{"formula": "rock-salt MgSe", "xc": "LDA", "volume [Å³/atom]": 20.0}
{"formula": "TiCoCuSn", "sg": "No. 216", "xc": "PET-OMat-S (machine-learned potential)", "bulk modulus [GPa]": 147}
{"formula": "Mg2ZrTiN4", "sg": "No. 10", "xc": "DD-RSH-CAM", "theoretical band gap [eV]": 1.83}
{"formula": "LuNbAl4", "sg": "No. 216", "xc": "optB88-vdW", "shear modulus (Hill average) [GPa]": 79.99, "Young's modulus (Hill average) [GPa]": 192.9, "elastic constant C11 [GPa]": 223.7, "elastic constant C12 [GPa]": 52.18, "elastic constant C44 [GPa]": 76.36, "Poisson's ratio (Hill average)": 0.206}
{"formula": "Cu2ZrAs2", "sg": "No. 164", "xc": "MACE-MPA-0 (machine-learned potential)", "remark": "without LO-TO splitting", "highest zone-center phonon frequency [cm-1]": 228}
{"formula": "LaGeN2F", "sg": "No. 63", "case": "ε_[100] = -0.8%, uniaxial", "xc": "HSE06", "volume [Å³/atom]": 15.7}
{"formula": "Hf2SnN", "sg": "No. 160", "xc": "OFR2", "formation energy [eV/atom]": -1.16}
{"formula": "NiCuIn", "sg": "No. 38", "xc": "PBEsol", "remark": "without LO-TO splitting", "highest zone-center phonon frequency [cm-1]": 280}
{"formula": "LiNbO3-type ZnGeO3", "sg": "R3c", "xc": "WC", "volume [Å³/atom]": 9.7}
{"formula": "Sc3Zn2Ga", "sg": "P4/mmm", "xc": "SevenNet-0 (machine-learned potential)", "formation energy [eV/atom]": -0.48}
{"formula": "Sc3ZnS", "sg": "No. 221", "xc": "PBEsol", "remark": "without LO-TO splitting", "highest zone-center phonon frequency [cm-1]": 538}
{"formula": "SrSeO4", "sg": "No. 141", "xc": "PBEsol", "remark": "without LO-TO splitting", "highest zone-center phonon frequency [cm-1]": 858}
{"formula": "B2 NiMn", "sg": "Pm-3m", "case": "+1.6% uniaxial strain along [110]", "xc": "rSCAN", "theoretical band gap [eV]": 0.00, "experimental value": "unstrained NiMn (L1_0, P4/mmm): band gap 0 eV (a metal, no gap)"}
{"formula": "CdHgZnS3", "sg": "No. 8", "xc": "PET-OMat-S (machine-learned potential)", "remark": "without LO-TO splitting", "highest zone-center phonon frequency [cm-1]": 295}
{"formula": "ZrTa2PdZn2", "sg": "No. 107", "xc": "vdW-DF2", "remark": "doubtful: the cell and its end members may not have kept one structure", "energy of mixing from Zr3PdZn2 and Ta3PdZn2 in the P4/mmm structure [meV/atom]": 19.72}
{"formula": "CdSiPAs", "sg": "No. 24", "xc": "PBEsol", "theoretical band gap [eV]": 1.12}